Computed values

Calculations on Sb substituting for Ca in a sheet of CaFAt (1 in 8) with DFT-PBEsol (remark: doubtful) yield an electron affinity χ of 4.29 eV.

With DFT-PBEsol, we obtain for P substituting for O (3-fold site) in AgAlO2 (Pna21) (1 in 16) a substitution energy of 4.44 eV.

Calculations on monoclinic InAl5N5As (Cm) with DFT-r2SCAN yield a density of 4.311 g/cm³, a mean nearest-neighbor separation of 1.954 Å, a lattice parameter a of 5.648 Å, a b-axis length of 10.14 Å, a cell length c of 5.310 Å and a β angle of the conventional unit cell of 91.40 °.

With MGGAC, we obtain for hexagonal Ag2Pd3Y3 (P63/mcm) a density of states within about 0.4 eV of the Fermi energy of 0.600 states/eV per atom.

With v2-sregTM, we obtain for orthorhombic PtScMg(001) surface (Pnma) (12.4 Å film) a work function of 3.48 eV.

Calculations on tetragonal SnLa2O(100) surface (P4/nmm) (9.4 Å film) with DFT-r2SCAN yield a calculated band gap of 0.00 eV.

With DFT-r2SCAN, we obtain for Ca8BiSb5 (I-4) a lattice parameter a of 9.514 Å and a cell length c of 9.479 Å.

Calculations on monoclinic SnGeO4 (C2/m) with HSE12 yield a calculated min. direct gap of 4.762 eV.

Calculations on rhombohedral TiWHf2C4(11-20) surface (R3m) (4.7 Å film) with DFT-r2SCAN yield a surface energy γ of 3.59 J/m^2.

With DFT-PBEsol, we obtain for monoclinic In2Au3Pt(100) surface (C2/m) (19.0 Å film) a density of states within about 0.2 eV of the Fermi energy of 0.314 states/eV per atom.

With DFT-HSE06, we obtain for neutral magnesium on the zinc site in tetragonal Zn2MgTe3 (I-4m2) (30-atom cell) a calculated largest energy gap near the Fermi level of 2.546 eV and a calculated energy gap between occupied and unoccupied states of 2.546 eV.

Calculations on a neutral Zn vacancy in Sr2Rh3Zn (R-3m) (24-atom cell) with DFT-r2SCAN yield a mean outward NN displacement Δr around the defect of 0.080 Å and a largest atomic shift in the host crystal of 0.127 Å.

With DFT-HSE06, we obtain for a neutral tin vacancy defect (next to 4 Si) in monoclinic SnSi4C (Cm) (36-atom cell, from the pure elements) (remark: doubtful: it includes the strain energy of another functional's geometry) an E_form of 1.24 eV.

Calculations on CaRhGeSi2 (I4mm) with BLYP (remark: doubtful: it includes the strain energy of another functional's geometry) yield a formation enthalpy of -0.46 eV per atom.

Calculations on the (100) surface of AgInS2 (Pna21) (7.0 Å film) with PET-MAD-S 1.6 (machine-learned potential) yield a surface energy γ of 0.39 J/m^2.

Calculations on monoclinic HgPb2O2Cl2 (C2/m) with DFT-r2SCAN yield a volume of 22.3 Å³ per atom.